At the r2SCAN+rVV10 level, an M-phase (P21/c) HfO2 (101) film with 8 layers of metal ions and vacuum on both sides (with 3 H2O taken up on each face per 41 Å² cell) (remark: not checked against measurements) shows a mean metal–ligand bond length of surface H2O species attached to 1 metal centre of 2.33 Å and a mean net Bader charge of H2O attached to 1 cation at the surface of 0.03 e.